DFT results

Task: estimate the r2SCAN result for ZnMg<sub>3</sub>Se<sub>4</sub> (Amm2) (+2% biaxial strain in the (010) plane).
Answer: energy relative to the unstrained cell 5.156 meV/atom and mean in-plane stress, positive in tension 1.543 GPa

Q: What does PBEsol give for Na<sub>2</sub>SiSeO<sub>6</sub> (R3) (+2.25% biaxial strain in the (11-20) plane, other dimensions held)?
A: The energy relative to the unstrained cell is 7.400 meV/atom and the mean in-plane stress, positive in tension is 4.659 GPa.

Task: estimate the r²SCAN+D3(BJ) result for BaMgBiF (P4/nmm) (+1% biaxial strain in the (001) plane).
Answer: energy relative to the unstrained cell 1.117 meV/atom and mean in-plane stress, positive in tension 0.668 GPa

Q: What does vdW-DF2 give for W<sub>2</sub>S<sub>3</sub>Te (P3m1) (+2% uniaxial strain along [11-20])?
A: The energy relative to the unstrained cell is 4.047 meV/atom and the uniaxial stress, positive in tension is 2.761 GPa.

Q: What does r2SCAN give for Al<sub>5</sub>PBi<sub>2</sub>Sb<sub>2</sub> (R3m) (+0.8% biaxial strain in the (0001) plane)?
A: The energy relative to the unstrained cell is 1.367 meV/atom and the mean in-plane stress, positive in tension is 0.942 GPa.

Q: What does PBEsol give for Al<sub>5</sub>In<sub>2</sub>As<sub>4</sub>P<sub>3</sub> (R3m) (+1% biaxial strain in the (0001) plane, other dimensions held)?
A: The energy relative to the unstrained cell is 2.491 meV/atom and the mean in-plane stress, positive in tension is 1.686 GPa.

Task: estimate the PET-MAD-S 1.6+D3(BJ) (machine-learned potential) result for Zn<sub>2</sub>HgMgS<sub>4</sub> (R3m) (+2.4% biaxial strain in the (0001) plane).
Answer: energy relative to the unstrained cell 8.593 meV/atom and mean in-plane stress, positive in tension 2.612 GPa

Q: What does PBEsol give for NaFeS3 (R-3) (+2% biaxial strain in the (0001) plane)?
A: The energy relative to the unstrained cell is 6.037 meV/atom and the mean in-plane stress, positive in tension is 2.558 GPa.

Task: estimate the MACE-MPA-0 (machine-learned potential) result for BSi<sub>2</sub>As (I-42d) (+1% biaxial strain in the (100) plane, other dimensions held).
Answer: energy relative to the unstrained cell 1.723 meV/atom and mean in-plane stress, positive in tension 1.667 GPa

Task: estimate the PET-OMat-S+D3(BJ) (machine-learned potential) result for wurtzite MgSe (P63mc) (+2.25% uniaxial strain along [1-100], other dimensions held).
Answer: energy relative to the unstrained cell 2.819 meV/atom and uniaxial stress, positive in tension 1.546 GPa

Q: What does HSEsol+SOC give for AuAg<sub>2</sub> (I4/mmm) (+3% biaxial strain in the (001) plane) (remark: doubtful)?
A: The energy relative to the unstrained cell is 10.20 meV/atom.

Q: What does r2SCAN give for YSeO<sub>3</sub>F (P2<sub>1</sub>/m) (+1.5% uniaxial strain along [100])?
A: The energy relative to the unstrained cell is 1.671 meV/atom and the uniaxial stress, positive in tension is 2.119 GPa.

Task: estimate the Tersoff (force field) result for SiGe<sub>3</sub> (R3m) (+1.5% biaxial strain in the (0001) plane).
Answer: energy relative to the unstrained cell 5.760 meV/atom and mean in-plane stress, positive in tension 2.740 GPa

Q: What does r²SCAN+D4 give for Zn4SeS2Te (Cm) (+3.6% uniaxial strain along [100])?
A: The energy relative to the unstrained cell is 7.276 meV/atom and the uniaxial stress, positive in tension is 2.938 GPa.

Q: What does PET-MAD-S 1.6+D3(BJ) (machine-learned potential) give for CdMgSSe (P3m1) (+3% biaxial strain in the (0001) plane, other dimensions held)?
A: The energy relative to the unstrained cell is 17.02 meV/atom and the mean in-plane stress, positive in tension is 3.377 GPa.

Q: What does HISS give for Cu<sub>2</sub>GeS<sub>2</sub>Se (Imm2) (+1% biaxial strain in the (001) plane)?
A: The energy relative to the unstrained cell is 1.181 meV/atom and the mean in-plane stress, positive in tension is 0.967 GPa.

Q: What does r²SCAN+D3(BJ) give for WSSe (R3m) (+1.5% biaxial strain in the (0001) plane)?
A: The energy relative to the unstrained cell is 6.999 meV/atom and the mean in-plane stress, positive in tension is 3.901 GPa.

Task: estimate the PBEsol result for Ag<sub>2</sub>SiSe<sub>3</sub> (P2<sub>1</sub>/c) (-2.4% uniaxial strain along [010]).
Answer: energy relative to the unstrained cell 1.786 meV/atom and uniaxial stress, positive in tension -1.042 GPa

Task: estimate the LDA result for SnGe<sub>3</sub>Si<sub>6</sub> (I-4m2) (-3% uniaxial strain along [110]).
Answer: energy relative to the unstrained cell 6.636 meV/atom and uniaxial stress, positive in tension -3.225 GPa

Task: estimate the PET-MAD-S 1.6 (machine-learned potential) result for Al<sub>2</sub>LaSi<sub>2</sub> (P-3m1) (+1% biaxial strain in the (0001) plane).
Answer: energy relative to the unstrained cell 1.674 meV/atom and mean in-plane stress, positive in tension 1.213 GPa

Q: What does rigid-ion Morse (force field) give for CaSnO3 (R-3) (-2% uniaxial strain along [11-20])?
A: The energy relative to the unstrained cell is 2.944 meV/atom and the uniaxial stress, positive in tension is -3.463 GPa.

Task: estimate the r2SCAN result for KZrF5 (Immm) (-0.5% biaxial strain in the (001) plane).
Answer: energy relative to the unstrained cell 0.355 meV/atom and mean in-plane stress, positive in tension -0.571 GPa

Q: What does r²SCAN+D3(BJ) give for zinc-blende BP (F-43m) (-1.2% biaxial strain in the (111) plane)?
A: The energy relative to the unstrained cell is 5.479 meV/atom and the mean in-plane stress, positive in tension is -5.969 GPa.

Task: estimate the r²SCAN+D4 result for chalcopyrite AlAgSe<sub>2</sub> (+2% uniaxial strain along [100], other dimensions held).
Answer: energy relative to the unstrained cell 2.394 meV/atom and uniaxial stress, positive in tension 1.562 GPa